{"formula": "gaseous CH2FBr⁺", "case": "doublet, cation of: bromofluoromethane", "xc": "ωB97X-D3(BJ)", "Hirshfeld spin population on the F atom": 0.00, "Hirshfeld spin population on the Br atom": 0.92}